Computed values

amorphous In-Zn oxide (In:Zn = 5:1), O atom (bonded to 3 In and 1 Zn; 3.41 Å from the defect) at an O vacancy (charge 0; the missing O was bonded to 3 In; nearest metals In at 1.5 Å, In at 1.9 Å, In at 2.7 Å, In at 2.8 Å and Zn at 2.9 Å) by LAK on r²SCAN geometries (remark: such values missed their lab check; a learned potential made the glass) => ¹⁷O quadrupole coupling C_Q (eQV_zz/h) 2.00 MHz
tantalum arsenide [I41md], suspended (001)-oriented film, 2.93 nm in thickness,, 20 atomic layers thick, inequivalent surfaces, Ta termination on top, 300 K, current along the low-conductivity in-plane <100> axis, atomic-sphere projection by DFT-r2SCAN (remark: magnetic here, unlike the bulk, perhaps spuriously) => G_layer/G_total (ballistic, layer 1 from the top, Ta) 20.2 %, G_layer/G_total (ballistic, layer 2 from the top, As) 2.1 %, G_layer/G_total (ballistic, layer 3 from the top, Ta) 12.5 %, G_layer/G_total (ballistic, layer 4 from the top, As) 1.4 %, G_layer/G_total (ballistic, layer 5 from the top, Ta) 9.2 %, G_layer/G_total (ballistic, layer 6 from the top, As) 1.1 %
a shorted capacitor of wurtzite GaN (0001) between MoO2-ended SrMoO3(001) electrodes, 8 cation planes thick, cubic perovskite SrMoO3 strained to fit the film, abrupt single-domain model by spin-polarized r²SCAN+rVV10 on geometries relaxed without spin (remark: the same calculation in HSE06 missed its lab check; a band edge is near the Fermi level in r2SCAN+rVV10, so carriers may spill into the film; in GaN, electron barriers came out too high and hole barriers too low) => electron barrier Φ_e at the interface with negative bound polarization charge 1.55 eV, electron Schottky barrier height with polarization pointing toward the interface 0.34 eV, p-type Schottky barrier with polarisation pointing away from the interface 0.78 eV, hole Schottky barrier height with polarization pointing toward the interface 2.00 eV
neutral complex [Ce(C2H3O2)2(OH)(H2O)3] in water, distorted dodecahedral, doublet, ligand bound by 4 carboxyl O; ligand, in any protonation state: acetate by ωB97M-V/SMD//B3LYP-D4 with no outer waters => highest occupied orbital eigenvalue ε_H -8.195 eV, E_LUMO (possibly a diffuse state) 0.396 eV, solvation free energy (continuum model) -198.0 kJ mol⁻¹, μ 8.81 D
the reaction RuCl2(CO)3* → RuCl(CO)3* + Cl* on Ru/Si-terminated CsCl-type RuSi(110) precovered with 16.5 Ru per nm², 0.97 nm² cell by harmonic transition-state theory on optB88-vdW//rev-vdW-DF2 (remark: the same calculation in rev-vdW-DF2 missed its lab check on clean surfaces' barriers; the program warned about an electronic state; an adsorbed state may be short-lived; it may split as it lands; no saddle, as the path falls straight to the products; may be too fast, as any rise to the separated fragments isn't counted; further bonds break past the saddle) => log10 of the forward rate constant in s⁻¹ at 200 °C 11.7, log10 of the forward rate constant in s⁻¹ at 300 °C 11.7, log10 of the forward rate constant in s⁻¹ at 400 °C 11.8
amorphous In-Ga mixed oxide with a molar In-to-Ga ratio of 1:1, In atom (bonded to 5 O; 2.66 Å from the defect) at interstitial H (charge +1; as a hydroxyl; nearest metals Ga at 2.4 Å, In at 2.6 Å, In at 2.6 Å, In at 2.7 Å and In at 2.9 Å) by HSE06 on r²SCAN geometries (remark: such values missed their lab check, which had only other elements; a learned potential made the glass) => ¹¹⁵In quadrupolar coupling constant C_Q -218 MHz
aqueous H2O2 oxidation, with HF participating, of the Ge–Si bond in a cluster mimicking SiGe (GeH2(OH)-SiH3), 3 extra waters included explicitly, relative to the preassociated etchant at 1 M, multistep oxidation path by LC-ωPBE-D3(BJ)/SMD//B3LYP-D4 (remark: this method missed its lab check; no saddle was found, so a constrained structure stands in for it) => Gibbs energy of activation Δ‡G for TS1 measured from the isolated reactants (formation of the Si-F bond, 25 °C) 71.7 kJ mol⁻¹
wurtzite gallium nitride, Ga-site Li complexed with Ga-site Ge, charge 0, spin 1/2, about Cs symmetry, nucleus: Ga with 4 N at 1.94 to 1.96 Å, 4.36 Å from the atom with the most spin, mean of 2 alike by r²SCAN on HSE06 geometries => e²qQ/h for ⁶⁹Ga 3.01 MHz, spin density integrated over the atom's Voronoi cell 0.001 electrons
bare Cu2O(111) surface, reaction Cu* + HfCl4(g) → [1 Hf in Cu's place, with 3 Cl adsorbed]* + CuCl(g) at a top Cu atom (originally bonded to 1 O), 1.24 nm² surface cell by HSE06-D3(BJ)//r²SCAN+rVV10 (remark: not checked against measurements; a state may be metastable) => energy of reaction for the conversion -2.11 eV
cubic scandia [Ia-3], Sc vacancy defect complexed with Sc-site Ca, minimum-energy geometry along the jump path by DFT-r2SCAN (remark: the pair may not be bound; a rival form or path lies close; not checked against measurements) => lowest principal value of the elastic dipole tensor for q = -4, E_F = E_VBM (positive = expansive) 17.9 eV, middle eigenvalue of the elastic dipole tensor, charge state -4, E_F at the valence band maximum (positive for lattice expansion) 20.5 eV, P_max(q = -4, E_F = E_VBM), largest eigenvalue of the elastic dipole tensor (positive = expansion) 28.8 eV
unhydroxylated α-quartz SiO2(0001) terminated by siloxane bridges, one impact of a neutral 50 eV Ar atom, normal incidence, impact line 1.66 Å from a top O atom and 1.59 Å from another O atom 0.2 Å below the top, slab at 0 K by PBEsol on r²SCAN geometries (remark: not checked against measurements; a longer run might end differently; one trajectory, not a mean) => energy of the relaxed slab containing the Ar, plus the ejecta at rest, minus that of the untouched slab and the free projectile 2.07 eV
amorphous InGaZnO_x (In/Ga/Zn molar ratio 1/3/2), O atom (bonded to 2 Ga and 1 Zn at 1.81 to 1.94 Å), quenched structure 8, no defects by r²SCAN with semicore states (remark: such values missed their lab check; a learned potential made the glass) => ¹⁷O quadrupole coupling C_Q (eQV_zz/h) 5.67 MHz
c-boron arsenide, B-site Sr by r²SCAN with HSE06 band edges (remark: not converged with the cell's size; this method missed its lab check) => (0/+1) thermodynamic transition level above the valence band edge 0.40 eV, (0/+1) thermodynamic transition level below the conduction band edge 1.43 eV
hexagonal lanthana [P-3m1], La-site Y complexed with La-site Y, charge +1, spin 1/2, about Cs symmetry, nucleus: O with 2 Y at 2.28 Å, 1 O at 2.36 Å and 2 La at 2.50 to 2.74 Å, 2.36 Å from the atom with the most spin by DFT-HSE06 => isotropic ¹⁷O HFCC -53.2 MHz, anisotropic ¹⁷O hyperfine coupling constant b (A∥ = a + 2b) -59.0 MHz, C_Q(¹⁷O) -6.63 MHz, asymmetry of the EFG tensor 0.07, spin density integrated over the atom's Voronoi cell 0.372 electrons, s-projected spin magnetization within the atom's PAW sphere 0.009 electrons
amorphous In-Zn oxide (In:Zn = 2:1), Zn atom (bonded to 4 O; 3.74 Å from the defect) at an O vacancy holding two H (charge 0; as two H on metals; the missing O was bonded to 1 In and 2 Zn; nearest metals Zn at 2.0 Å, In at 2.1 Å, Zn at 2.3 Å, In at 3.4 Å and In at 3.4 Å) by DFT-r2SCAN (remark: such values missed their lab check; a learned potential made the glass) => ⁶⁷Zn quadrupolar coupling constant C_Q 13.8 MHz, asymmetry η_Q of the quadrupole coupling tensor 0.89
Pd2Al3 [P-3m1], suspended (10-10)-oriented film, 0.44 nm in thickness,, 4 atomic planes, both outermost planes Al, [1-210] transport at 300 K by DFT-r2SCAN (remark: not checked against measurements; very sensitive to the Fermi level) => ballistic conductance per unit width G/W 2.71 G₀/nm, ballistic conductance per unit cross-sectional area 0.478 ×10¹⁵ S/m², specific ballistic conductance (G/A) divided by its bulk value 0.889, conductivity relative to bulk at the same constant relaxation time 0.538
titanium disilicide [Cmcm], Zn diffusion via vacancies, replacing silicon, paired with a silicon vacancy, axes a < c < b, rich limits from the pure elements or spontaneous vacancy formation, competing compounds not considered by RPBE on r²SCAN geometries (remark: the same calculation in r2SCAN missed its lab check; diffusion in real samples may be far faster) => diffusion activation energy at the equilibrium vacancy concentration under Ti-rich conditions 0.86 eV, diffusion activation energy at the equilibrium vacancy concentration under Si-rich conditions 1.54 eV
O-site F in amorphous Ga-Zn mixed oxide ([Ga]:[Zn] = 2:1), O site originally coordinated by two Ga at 1.84 and 1.88 Å and one Zn at 1.96 Å by DD-PBE0 (remark: a learned potential made the glass; not checked against measurements; one site in one model; includes a lasting rearrangement of the glass) => Fermi level, counted upwards from the conduction band minimum, at which the ion takes two electrons and parts into a neutral O vacancy and a distant ion (charge +1) -0.23 eV
PH3 on the unhydroxylated, clean rutile GeO2(110) slab, associative (non-dissociative) adsorption at 0.93 nm⁻² by rev-vdW-DF2//r²SCAN+rVV10 (remark: not checked against measurements; depends on the slab's thickness) => E_ad (negative values indicate attraction to the surface) -1.03 eV
zinc-blende gallium arsenide, H in an interstitial position complexed with As-site O, charge +1, spin 1/2, about Cs symmetry, nucleus: O with 1 H at 0.99 Å and 2 Ga at 2.02 to 2.03 Å, part of the defect, 3.24 Å from the atom with the most spin by DFT-HSE06 (remark: this charge is never the stable one) => net p-electron spin within the atom's projector augmented-wave sphere 0.043 electrons
Hf(NEtMe)4 adsorbed on bare MgO(100), associative (non-dissociative) adsorption at 0.71 nm⁻² by ωB97M-V//r²SCAN+rVV10 (remark: not checked against measurements) => E_ad (negative values indicate attraction to the surface) -1.95 eV
uncovered (0001) face of ruthenium, surface Ru atom (bonded to 9 Ru, and to Ti of the adsorbate; level with the adsorbate-free surface's top heavy atom) beside intact adsorbed TiF4, surface coverage 0.99 nm⁻² by r²SCAN ΔSCF on r²SCAN+rVV10 geometries (remark: its lab check passed, but had no case like this) => Ru 3d5/2 binding energy (referenced to the Fermi level, calibrated to one measured line) 279.51 eV, Ru 3d5/2 binding energy shift relative to the substrate peak -0.48 eV, initial-state contribution to the Ru 3d5/2 core-level shift relative to the substrate peak -0.55 eV, final-state contribution to the Ru 3d5/2 core-level shift relative to the substrate peak 0.07 eV
shorted HfO2-based FeCAP (Pca21 phase, (111) orientation) with Ag(111) electrodes, monodomain ferroelectric 6 cation layers thick, fcc Ag strained to be commensurate with it, sharp interfaces, zero of polarization at cubic fluorite by RPBE on r²SCAN+rVV10 geometries (remark: the same calculation in HSE06 missed its lab check; the electrode is strained by up to 7.0%; an electrode reconstructed) => electron barrier Φ_e at the interface with negative bound polarization charge 1.79 eV, electron Schottky barrier height with polarization pointing toward the interface 1.21 eV, p-type Schottky barrier with polarisation pointing away from the interface 2.74 eV, hole Schottky barrier height with polarization pointing toward the interface 3.32 eV
amorphous In-Ga oxide (In:Ga = 1:2), O atom (bonded to 1 In and 2 Ga; 3.55 Å from the defect) at interstitial H (charge +1; as a hydroxyl; nearest metals Ga at 2.4 Å, In at 2.8 Å, Ga at 2.8 Å, In at 3.0 Å and Ga at 3.1 Å) by DFT-r2SCAN (remark: not checked against measurements; a learned potential made the glass; without the cell's charged background, about 0.2 eV higher per unit of positive charge; with the core hole its sign may differ) => initial-state O 1s core-level shift (CLS) from the mean O binding energy in the defect-free film -0.06 eV, ΔE_B(O 1s, initial state) with respect to the same site in the defect-free cell 0.00 eV
Ge4SeS3 [P-1], interstitial Cu, an ordered alloy, with the pure elements as reservoirs by r²SCAN+rVV10 with HSE06 band edges (remark: a lower state may be missing; not checked against measurements) => ΔH_f (E_F = E_VBM + E_g/2) 0.79 eV, q minimizing the formation energy E_f(q) at E_F = E_g/2 above the VBM 1 e
Si-doped InAlP2 (P-4m2, 6.25% of Al sites substituted, 6.8×10²⁰ cm⁻³), ordered alloy phase, periodic dopants in the neutral charge state, undoped r2SCAN lattice vectors, spin-orbit effects omitted by LAK on r²SCAN geometries (remark: not checked against measurements) => folding-corrected band slope dE/dk at the Fermi surface relative to the undoped band's 0.85, unfolded spectral weight at the Fermi wave vector k_F 72 %, Si-derived fraction of the band at the Fermi level E_F 9.2 %, fraction of the band on the replaced host atom prior to doping, at the Fermi surface 1.4 %
amorphous In-Zn mixed oxide with a molar In-to-Zn ratio of 1:1, In atom (bonded to 5 O at 2.03 to 2.36 Å), quenched structure 5, no defects by LAK on r²SCAN geometries (remark: such values missed their lab check, which had only other elements; a learned potential made the glass) => ¹¹⁵In quadrupolar coupling constant C_Q -330 MHz
entrance-channel complex of the protolysis Al(CH3)2Cl(g) + CH3C(O)OH(g) → Al(CH3C(O)O)(CH3)2(g) + HCl(g), 2S+1 = 1 by ωB97M-V//ωB97X-D3(BJ) (remark: not checked against measurements) => H(298 K) − ΣH(free reactants, 298 K) -121.7 kJ mol⁻¹
4H-SiC(000-1), with one H on each top C atom, etch step (*Si)3CH + Br(g) → (*Si)3C• + HBr(g) (Br• taking H), 0.98 nm² cell by rev-vdW-DF2//r²SCAN+rVV10 (remark: r2SCAN+rVV10 missed its lab check on barriers; no saddle was found; on the hexagonally stacked one of this polytype's two terraces; semilocal DFT tends to lower or remove radicals' barriers; the gas has taken charge in one state, which semilocal DFT tends to put too low) => E(TS) − E(adsorbed state) 1.48 eV
AlN(0001), with OH on three in four of the top Al atoms and H2O on the rest, surface O atom (bonded to H and Al, and to Hf of the adsorbate; donating an H bond to O; 0.1 Å above the adsorbate-free surface's top heavy atom) beside intact adsorbed Hf(NMe2)4, coverage 1.00 per nm² by r²SCAN+rVV10 (remark: the slab has an unscreened polarization field; the surface is metastable, as it has a lower form; at best metastable, as a reacted form is lower) => bond length d(O-H) 1.00 angstrom, bond length d(O-Al) 1.80 angstrom, r(O_surf–Hf_ads) 2.41 angstrom, H···O hydrogen-bond length (as donor) 1.71 angstrom
fluorinated (10-10) facet of wurtzite-phase ZnO carrying 11.9 F per square nanometre, ligand transfer F* + MoO2Cl2 → Cl* + MoO2FCl, which hands Cl to a top Zn atom (originally bonded to 4 F and 1 O), 1.34 nm² surface cell by rev-vdW-DF2//r²SCAN+rVV10 (remark: not checked against measurements; other bonds change too; the surface is metastable, as it has a lower form) => reaction energy from the deepest bound state found to the separated products 0.71 eV
monoclinic (P21/c) ZrO2 with Sn on 6.25% of the cation sites, clamped to the polar phase's (111) plane at -2% biaxial strain, in its own lowest orientation, one quasi-random Zr30Sn2O64 cell by HSE06 on r²SCAN+rVV10 geometries (remark: not checked against measurements; the monoclinic phase is strongly distorted) => computed bandgap energy (counting any defect levels) 5.59 eV